BaVCoP2 (space group No. 119)
functional: PBEsol+DMFT
theoretical band gap: 0.00 eV

Pb2HgS3 (space group No. 71)
functional: HSE06
theoretical band gap: 0.41 eV

Ce2Pt4ZnSn3 (space group P-4m2), -0.75% biaxial strain in the (110) plane
functional: SOGGA11
theoretical band gap: 0.00 eV

Ba2TaNbO7 (space group Amm2), on the lattice of Sr2TaNbO7
functional: HSE06
theoretical band gap: 3.93 eV

Nb5W4Co (space group No. 123), +1.5% isotropic strain within the (100) plane
functional: r2SCAN
remark: not the ground state; doubtful
theoretical band gap: 0.00 eV

Hf3Ni3Ge2Si (space group No. 189)
functional: r2SCAN
theoretical band gap: 0.00 eV

SnGe2C2 (space group No. 44)
functional: PBEsol
theoretical band gap: 0.00 eV

ScMnCl5 (space group C2/c), spins 90° spiral
functional: HSEsol
theoretical band gap: 4.45 eV

Ta2WMo6 (space group No. 12), +2% [001] uniaxial strain, lateral dimensions fixed
functional: PBEsol
theoretical band gap: 0.00 eV

Bi3SbSeTe5 (space group No. 6), -0.5% isotropic strain within the (001) plane
functional: HSE06+D3
theoretical band gap: 0.62 eV

α-Y2Si2O7, -1% [001] uniaxial strain
functional: B3PW91
theoretical band gap: 6.84 eV

ScHI2 (space group No. 160), shear strain of +4.5% between the [1-100] and [0001] directions
functional: HSE03
theoretical band gap: 2.71 eV

HfTiO4 (space group No. 113)
functional: HSE06
theoretical band gap: 3.94 eV
experimental value: HfTiO4 (orthorhombic, Pbcn): optical gap = 3.42 eV (film, annealed, indirect allowed transition, XPS Hf:Ti 0.38:0.62, optical absorption)

alpha-SrSiO3 (space group C2/c), -1% biaxial strain in the (010) plane
functional: LDA
theoretical band gap: 4.65 eV

Zr3N (space group P6322)
functional: r2SCAN
theoretical band gap: 0.00 eV

Ti7Sn4 (space group No. 166)
functional: HSE06
theoretical band gap: 0.00 eV